Calculated properties

amorphous Zn0.42Sn0.31Ga0.22In0.05O1.445 was studied in r²SCAN+rVV10 (remark: a learned potential made the glass), where its harmonic lattice specific heat CV at 500 K equals 0.507 kJ/(kg K) and its harmonic lattice specific heat CV at 600 K equals 0.522 kJ/(kg K).
amorphous Ti0.65Hf0.25Y0.1O1.95 was studied in r²SCAN+rVV10 (remark: a learned potential made the glass), where its harmonic lattice specific heat CV at 500 K equals 0.560 kJ/(kg K) and its harmonic lattice specific heat CV at 600 K equals 0.581 kJ/(kg K).
Within r²SCAN+rVV10, 63SiO2·37ZnO glass (remark: a learned potential made the glass) is found to have a harmonic lattice specific heat CV at 500 K of 0.790 kJ/(kg K) and a harmonic lattice specific heat CV at 600 K of 0.833 kJ/(kg K).
Within r²SCAN+rVV10, amorphous Hf0.7Y0.3O1.85 (remark: a learned potential made the glass) is found to have a harmonic lattice specific heat CV at 500 K of 0.353 kJ/(kg K) and a harmonic lattice specific heat CV at 600 K of 0.364 kJ/(kg K).